{"compound": "ScCo4Zn", "space_group": "F-43m, cubic", "system": "+1.5% [111] uniaxial strain", "method": "HSE", "D(E) averaged from about 0.2 eV below to about 0.2 eV above E_F [states/eV per atom]": 0.386, "spin polarization near E_F [%]": 19.30, "largest local spin magnetic moment μ_spin [μ_B]": 1.966, "strain energy [meV per atom]": 1.390, "uniaxial normal stress (compression negative) [GPa]": 2.075}